First-principles data

At the GGA-PBEsol level, the (101) surface of CaAu4Ag2 [I4/mmm] (4.3 Å film) shows a density of states within about 0.2 eV of the Fermi level of 0.349 states/eV per atom.
According to r²SCAN, Fe substituting for V in Mg2VO4 [Fd-3m] (1 in 4) has a substitution energy of 2.31 eV.
According to r²SCAN, RbK2ReO4 [I-4] has a volume of 19.3 Å³/atom.
At the GGA-PBEsol level, Sn substituting for V in FeVO4 [I-4m2] (1 in 4) (remark: doubtful) shows a net spin moment of the cell of 0.057 μB and a largest spin moment on one atom of 3.282 μB.
At the GGA-PBEsol level, a substitutional Se impurity at the Te site (Se_Te) (4-fold site) in TiZrTe3 [P-1, #2] (1 in every 18 substituted) shows a substitution energy of -0.67 eV.
According to HSE06, Hf substituting for W in scheelite SrWO4 [I41/a] (25% Hf) has a net spin moment of the cell of 2 μB.
At the HSE06 level, a neutral N vacancy (V_N) (site 6 of 7) in Ga7InN7As [Pm, #6] (32-atom supercell, referenced to the pure elements) (remark: doubtful: it includes the strain energy of another functional's geometry) shows a formation energy of -0.05 eV.
At the BLYP level, In substituting for Mg in geikielite (MgTiO3) [R-3] (1 in 8) (remark: doubtful: it includes the strain energy of another functional's geometry) shows a substitution energy of 4.93 eV.
At the HSE06 level, MnScCsBr6(11-20) surface [P312, #149] (film thickness 13.6 Å) shows a net magnetic moment of 0.56 μB/atom.
At the HSE06 level, a neutral Sr-on-Ca antisite (next to 2 Ba and 6 Sr) in Ba2Sr2Ca3 [R-3m] (28-atom cell, from the pure elements) (remark: doubtful: it includes the strain energy of another functional's geometry) shows a formation energy of -0.02 eV.
According to r²SCAN, neutral Ag on the In site (Ag_In) (site 2 of 2) in In3AgTi12 [P4/mmm, #123] (32-atom simulation cell) has a density of states within about 0.4 eV of the Fermi level of 1.282 states/eV per atom.
At the GGA-PBEsol level, Ni2AuSn4 [R-3m] shows a volume of 19.4 Å³/atom.
At the r²SCAN level, a neutral Ag self-interstitial (Ag_i) in Ag3PdBa2Sb4 [P-4m2, #115] (30-atom simulation cell) shows a largest shift of a host atom of 2.847 Å.
At the r²SCAN level, a sheet of ZnSnS2 (remark: doubtful) shows an ionization energy of 6.14 eV.
According to PET-OMat-S (machine-learned potential), Hf4Zr2AlAs2 [Amm2] has a formation energy of -0.59 eV/atom.
At the GGA-PBEsol level, a (001) film of Cu5Ag4 (approx. thickness: 12 Å, orientation: {531} (parent cubic basis), substitution: Rh for outermost Ag) shows a work function of 4.63 eV.